Simulation summary

Calculations on the MgGeAs2(101) (I-42d)/AgGaSe2(101) (I-42d) interface, coincidence cell 2 with r2SCAN+rVV10 (remark: this method missed its lab check) yield a VBO (MgGeAs2 relative to AgGaSe2) of 0.23 eV and a CBO (MgGeAs2 relative to AgGaSe2) of 0.63 eV. Calculations on the LaYO3(110) (Pnma)/BiTaO4(010) (Pnna) interface with r2SCAN+rVV10 with HSE06 band edges yield a VBO (LaYO3 relative to BiTaO4) of -0.08 eV and a CBO (LaYO3 relative to BiTaO4) of 2.06 eV. With r2SCAN+rVV10 with HSE06 band edges, we obtain for P63/mmc MoSe2(0001) on R-3 MgPdF6(0001) a VBO (MoSe2 relative to MgPdF6) of 3.70 eV and a CBO (MoSe2 relative to MgPdF6) of 0.86 eV. Calculations on the NaErS2(10-14) (R-3m)/Cu2ZnSnSe4(001) (I-4) interface with r2SCAN+rVV10 with HSE06 band edges (remark: 4f levels left out) yield a VBO (NaErS2 relative to Cu2ZnSnSe4) of -1.29 eV and a CBO (NaErS2 relative to Cu2ZnSnSe4) of 1.08 eV.